When C15 CaPd2 (Fd-3m, No. 227) is calculated with r²SCAN, the near-Fermi-level density of states (DOS, window half-width ≈ 0.2 eV) is 0.495 states/eV per atom.
We ran PW91 on NiAs-type scandium monotelluride (P6_3/mmc, No. 194) and found that its near-Fermi-level density of states (DOS, window half-width ≈ 0.2 eV) is 0.839 states/eV per atom and its Fermi-surface average of vF is 2.887 10⁵ m/s.
We ran PBE on Ag1 Cu1 In2 (P-6m2, No. 187) and found that its near-Fermi-level density of states (DOS, window half-width ≈ 0.2 eV) is 0.352 states/eV per atom and its Fermi-surface average of vF is 9.957 10⁵ m/s.
We ran PBE on Al4 C2 Sn1 (R3m, No. 160) and found that its near-Fermi-level density of states (DOS, window half-width ≈ 0.2 eV) is 0.232 states/eV per atom.
We ran PBEsol on Rh3 Ti1 (Pm-3m, No. 221) and found that its near-Fermi-level density of states (DOS, window half-width ≈ 0.2 eV) is 0.878 states/eV per atom.
We ran revPBE on Ni1 Pd1 Si4 Ti2 (Pm, No. 6) (+6.75% shear strain between [010] and [001]) and found that its near-Fermi-level density of states (DOS, window half-width ≈ 0.2 eV) is 0.327 states/eV per atom.
When MgCrPBr (Pmm2) is calculated with r²SCAN, the near-Fermi-level density of states (DOS, window half-width ≈ 0.2 eV) is 0.381 states/eV per atom, the Fermi-surface average of vF is 2.967 10⁵ m/s, the spin polarisation of the electronic states near the Fermi level is 100 % and the maximum spin magnetic moment on a single atom is 3.715 μB.
We ran PBE on Co3 Ge2 Si1 Ti3 (P-6, No. 174) (-2% biaxial strain in the (0001) plane) and found that its near-Fermi-level density of states (DOS, window half-width ≈ 0.2 eV) is 0.678 states/eV per atom, its strain energy is 9.289 meV/atom and its average in-plane stress (tensile positive) is -5.804 GPa.
We ran rev-vdW-DF2 on Nb1 Te4 W1 (P-6m2, No. 187) (+2% uniaxial strain along [1-100]) and found that its near-Fermi-level density of states (DOS, window half-width ≈ 0.2 eV) is 0.570 states/eV per atom, its strain energy is 3.045 meV/atom and its uniaxial stress σ (positive in tension) is 1.985 GPa.
When Au1 Bi1 Cu1 (P4/nmm, No. 129) is calculated with WC, the near-Fermi-level density of states (DOS, window half-width ≈ 0.2 eV) is 0.366 states/eV per atom.
When As2 Ga2 Hg1 (Cmmm, No. 65) is calculated with LDA (remark: doubtful), the near-Fermi-level density of states (DOS, window half-width ≈ 0.2 eV) is 0.388 states/eV per atom.
When Ga1 Ge2 Sb1 Te5 (P3m1, No. 156) (-0.75% biaxial strain in the (0001) plane) is calculated with rVV10, the near-Fermi-level density of states (DOS, window half-width ≈ 0.2 eV) is 0.353 states/eV per atom, the strain energy is 0.778 meV/atom and the average in-plane stress (tensile positive) is -0.479 GPa.
When Pb1 Si1 Ti2 (P-6m2, No. 187) is calculated with r2SCAN+rVV10, the near-Fermi-level density of states (DOS, window half-width ≈ 0.2 eV) is 0.535 states/eV per atom.
When Co1 Hf1 Ir2 Si4 (Pm, No. 6) is calculated with PBEsol, the near-Fermi-level density of states (DOS, window half-width ≈ 0.2 eV) is 0.366 states/eV per atom.
We ran r²SCAN on Ag1 Cr1 Se1 Te1 (R3m, No. 160) and found that its near-Fermi-level density of states (DOS, window half-width ≈ 0.2 eV) is 0.426 states/eV per atom, its Fermi-surface average of vF is 4.040 10⁵ m/s, its spin polarisation of the electronic states near the Fermi level is 91.90 % and its maximum spin magnetic moment on a single atom is 3.430 μB.
When FePt2Ni (P3m1) is calculated with LAK, the near-Fermi-level density of states (DOS, window half-width ≈ 0.2 eV) is 0.963 states/eV per atom, the Fermi-surface average of vF is 3.519 10⁵ m/s, the spin polarisation of the electronic states near the Fermi level is -63.68 % and the maximum spin magnetic moment on a single atom is 3.162 μB.
When Ni3Fe3Sn2 (P-6m2) is calculated with PBE, the near-Fermi-level density of states (DOS, window half-width ≈ 0.2 eV) is 0.844 states/eV per atom, the spin polarisation of the electronic states near the Fermi level is -42.18 % and the maximum spin magnetic moment on a single atom is 2.291 μB.
When AgAl3 (C2/m) (started as C2/m) is calculated with WC, the near-Fermi-level density of states (DOS, window half-width ≈ 0.2 eV) is 0.365 states/eV per atom and the relative energy vs. the P-1 polymorph is 0.00 meV/atom.
When Os (P63/mmc) is calculated with r²SCAN, the near-Fermi-level density of states (DOS, window half-width ≈ 0.2 eV) is 0.554 states/eV per atom and the Fermi-surface average of vF is 8.329 10⁵ m/s.
When Al1 C2 Zr1 (P4/mmm, No. 123) is calculated with PBE, the near-Fermi-level density of states (DOS, window half-width ≈ 0.2 eV) is 0.617 states/eV per atom, the Fermi-surface average of vF is 4.367 10⁵ m/s, the Hill shear modulus is 105.0 GPa, the isotropic Young's modulus in the Voigt–Reuss–Hill (VRH) scheme is 266.7 GPa, the stiffness matrix element C11 is 354.9 GPa and the stiffness matrix element C12 is 124.7 GPa.
When Ge2 Si2 V3 Zr1 (Pm, No. 6) (on the lattice of ZrTi3Si2Ge2) is calculated with revPBE, the near-Fermi-level density of states (DOS, window half-width ≈ 0.2 eV) is 0.964 states/eV per atom, the spin polarisation of the electronic states near the Fermi level is 35.64 % and the maximum spin magnetic moment on a single atom is 1.425 μB.
We ran LDA on N2 Nb1 Zr1 (P-6m2, No. 187) (+1.2% uniaxial strain along [11-20]) and found that its near-Fermi-level density of states (DOS, window half-width ≈ 0.2 eV) is 0.403 states/eV per atom and its Fermi-surface average of vF is 4.140 10⁵ m/s.
When S1 Se1 Sn1 Zn1 (Amm2, No. 38) (at 6 GPa) is calculated with r²SCAN, the near-Fermi-level density of states (DOS, window half-width ≈ 0.2 eV) is 0.229 states/eV per atom and the Fermi-surface average of vF is 5.303 10⁵ m/s.
We ran PBEsol on Mg1 S1 Sn1 Te1 (P4/mmm, No. 123) (at 0.5 GPa) and found that its near-Fermi-level density of states (DOS, window half-width ≈ 0.2 eV) is 0.096 states/eV per atom.
We ran LAK on selenium (Se) (Pbam, No. 55) and found that its near-Fermi-level density of states (DOS, window half-width ≈ 0.2 eV) is 0.444 states/eV per atom.
We ran PBE on C6 Pb1 (P6/mmm, No. 191) and found that its near-Fermi-level density of states (DOS, window half-width ≈ 0.2 eV) is 0.234 states/eV per atom.
We ran LDA on Ge2 Ni1 Pd1 (P2_1/m, No. 11) (+3% biaxial strain in the (001) plane, other dimensions held) and found that its near-Fermi-level density of states (DOS, window half-width ≈ 0.2 eV) is 0.324 states/eV per atom and its average in-plane stress (tensile positive) is 9.266 GPa.
When Ta2W3N5 (P-6m2) (+2.4% biaxial strain in the (0001) plane, other dimensions held) is calculated with TPSS, the near-Fermi-level density of states (DOS, window half-width ≈ 0.2 eV) is 0.393 states/eV per atom.
When La1 Ni1 Si1 (I4_1md, No. 109) (-1.5% biaxial strain in the (001) plane) is calculated with PBEsol, the near-Fermi-level density of states (DOS, window half-width ≈ 0.2 eV) is 0.737 states/eV per atom, the strain energy is 4.462 meV/atom and the average in-plane stress (tensile positive) is -2.344 GPa.
When TaVSiGe (Pmm2) is calculated with revPBE, the near-Fermi-level density of states (DOS, window half-width ≈ 0.2 eV) is 0.491 states/eV per atom.
When a sheet of Nb2 Re1 S6 is calculated with rSCAN, the near-Fermi-level density of states (DOS, window half-width ≈ 0.2 eV) is 0.353 states/eV per atom.
When Co3 Ge1 Si2 (Cmmm, No. 65) (+2% biaxial strain in the (010) plane) is calculated with vdW-DF, the near-Fermi-level density of states (DOS, window half-width ≈ 0.2 eV) is 0.886 states/eV per atom, the spin polarisation of the electronic states near the Fermi level is -55.60 % and the maximum spin magnetic moment on a single atom is 0.581 μB.